First-principles data

[revPBE] Ni2AuPb (Fm-3m): N(E) within ~0.2 eV of E_F = 0.776 states/eV per atom, mean carrier speed at the Fermi energy = 4.655 10⁵ m/s
[DFT-r2SCAN] NiAs-type CrSb (P63/mmc), no spin: N(E) within ~0.2 eV of E_F = 1.090 states/eV per atom, energy relative to the FM-initialized state = 1150 meV per Cr atom
[AM05] orthorhombic PtSi (Pnma): N(E) within ~0.2 eV of E_F = 0.232 states/eV per atom
[revPBE] Co3Pt2Ni3 (Pm), +3% uniaxial strain along [010]: N(E) within ~0.2 eV of E_F = 1.181 states/eV per atom, near-E_F spin polarization = -71.89 %, maximum local spin moment = 1.837 μ_B
[DFT-PBE] ZrWHf₂N₄ (P3̄m1): N(E) within ~0.2 eV of E_F = 0.443 states/eV per atom
[PBE+D3(BJ)] Zr₃Se₄Te₂ (P3̄m1): N(E) within ~0.2 eV of E_F = 0.241 states/eV per atom
[DFT-PBE] TaMoRuCo (Pmmm): N(E) within ~0.2 eV of E_F = 1.028 states/eV per atom, mean carrier speed at the Fermi energy = 4.510 10⁵ m/s
[DFT-PBE] NiCuSn₂ (Pnnm): N(E) within ~0.2 eV of E_F = 0.431 states/eV per atom
[DFT (LDA)] WMo₃N₄ (Imm2), -3.6% uniaxial strain along [001]: N(E) within ~0.2 eV of E_F = 0.508 states/eV per atom, axial stress under uniaxial loading (tensile positive) = -22.28 GPa
[DFT (LDA)] SnBi₂P₂I₂ (R3m): N(E) within ~0.2 eV of E_F = 0.566 states/eV per atom
[WC] In2Au3Sn2 (C2/m): N(E) within ~0.2 eV of E_F = 0.457 states/eV per atom
[DFT-PBE] CoSb₂ (Pnnm), -1% uniaxial strain along [010]: N(E) within ~0.2 eV of E_F = 0.319 states/eV per atom
[vdW-DF-cx] CsInMoS₄ (F4̄3m), on the lattice of CsLiMoS4: N(E) within ~0.2 eV of E_F = 0.710 states/eV per atom
[PBE+D3(BJ)] Pb5C4Ge (R3m), at 3 GPa: N(E) within ~0.2 eV of E_F = 0.189 states/eV per atom
[WC] Ca₂Ge (P6₃/mmc), at 2 GPa: N(E) within ~0.2 eV of E_F = 0.085 states/eV per atom
[DFT-PBEsol] Ti₄CN₃ (C2/m), -0.8% uniaxial strain along [100]: N(E) within ~0.2 eV of E_F = 0.360 states/eV per atom, strain energy = 0.924 meV atom⁻¹, axial stress under uniaxial loading (tensile positive) = -3.704 GPa